DFT results

formula, symmetry, system, method, Bader charge on Ge for defect charge state q = +1 [e], Bader charge on Ge for defect charge state q = -1 [e]
GaAl3P4, "P-43m, No. 215", "substitutional Ge impurity at the P site, an ordered alloy", r2SCAN meta-GGA, -1.28, -1.90